Computed values

At the HSE06 level, NiPdSi$_2$O$_8$ [#44] (remark: doubtful) shows a calculated VBM–CBM gap of 1.25 eV.
According to HSE06, Ba$_4$Sn$_2$Sb$_5$ [#10] has a calculated VBM–CBM gap of 0.00 eV.
At the HSE06 level, TaCr2 [P63/mmc] shows a calculated VBM–CBM gap of 0.00 eV.
According to HSE06, Ir$_7$Pd$_2$ [#162] has a calculated VBM–CBM gap of 0.00 eV.
According to HISS, V$_4$ZnAlC$_2$ [#187] ([1$\bar{1}$00] axis strained uniaxially by +2%) has a calculated VBM–CBM gap of 0.00 eV.
At the HSE06 level, SnSi3O6 [R3] (R3 order with 54% unlike pairs) shows a calculated VBM–CBM gap of 1.77 eV.
According to HSE06, In$_2$PbZnCl$_6$ [#148] has a calculated VBM–CBM gap of 3.44 eV.
According to HSE06, Cd3Sn2Se3TeS [Cm] (on the lattice of Cd3Zn2Se3TeS) (remark: doubtful: a control may not isolate what it is meant to, or may not be quite as described) has a calculated VBM–CBM gap of 1.52 eV.
According to HSE06, HfRh$_4$Cu$_2$Si [#123] has a calculated VBM–CBM gap of 0.00 eV.
According to HISS, Au$_3$Cu$_7$ [#12] (+2.4% strain along [100], no Poisson relaxation) has a calculated VBM–CBM gap of 0.00 eV.
According to r²SCAN+SOC, Pt$_3$Ag$_7$ [#12] has a calculated VBM–CBM gap of 0.00 eV.
At the LDA level, Ca$_2$AgAuAs$_2$ [#187] shows a calculated VBM–CBM gap of 0.00 eV.
At the HSE06 level, BeZn$_3$Se$_4$ [#215] ([001] axis strained uniaxially by -1.5%) shows a calculated VBM–CBM gap of 2.90 eV.
At the HSE06 level, Al$_3$AuO$_6$ [#2] (at 2 GPa) shows a calculated VBM–CBM gap of 3.48 eV.
At the AM05 level, BaRuN$_3$ [#26] shows a calculated VBM–CBM gap of 0.00 eV.
At the SOGGA level, hexagonal WC [#187] (+3% strain along [11$\bar{2}$0], no Poisson relaxation) shows a calculated VBM–CBM gap of 0.00 eV. When unstrained WC (P-6m2) is measured, the band gap is 0 eV (a metal, no gap).